First-principles data

According to PBEsol, the band of the twist of CH2 bonded to C and O (one mode per cell) at the reacting site after the step O-H* + SiMe3(OEt) → O-SiMe2(OEt)* + CH4 on amorphous SiO2 with 4.1 OH per nm² (1.5 nm² cell) (remark: not checked against measurements; one small patch, and a learned potential made the glass; the product may have lower forms) has a per-cell infrared absorption intensity for light polarized normal to the surface of 15 km/mol.
According to r²SCAN+rVV10, the band of the bend of NH bonded to two Si (the 4th highest in wavenumber of 4 such; one mode per cell) at the reacting site after the step N-H* + SiCl4 → N-SiCl3* + HCl on NH2/NH-terminated β-Si3N4(0001) (6.0 NH2 nm⁻², 6.0 NH nm⁻²) (cell area 1.5 nm²) (remark: not checked against measurements; the product may have lower forms) has a per-cell infrared absorption intensity for light polarized normal to the surface of 1.7 km/mol.
According to r²SCAN+rVV10, the band of the bend of OH bonded to two Zn (mixed with the bend of OH bonded to Ga and In; the lower in wavenumber of 2 such; one mode per cell) at the reacting site before the step O-H* + O-SiH2(NEt2)* → (O)2SiH2* + HNEt2 (earlier: SiH2(NEt2)2 binds at O-H and loses NEt2 as HNEt2) on InGaZnO4 (amorphous, surface OH: 6.9 nm⁻²) (cell area 1.2 nm²) (remark: not checked against measurements; one small patch, and a learned potential made the glass) has a per-cell infrared absorption intensity for light polarized normal to the surface of 1.1 km/mol.
According to PBEsol, the band of the C-C stretch of CH bonded to two C and Ru (mixed with the bend of CH bonded to two C and Ru; the 3rd highest in wavenumber of 4 such; one mode per cell) at the reacting site after the step aniline → NHPh* + H* (aniline dissociates at a bond to H) on bare ruthenium (0001) substrate (cell area 1.0 nm²) (remark: not checked against measurements; the product may have lower forms) has a per-cell infrared absorption intensity for light polarized normal to the surface of 0.0 km/mol.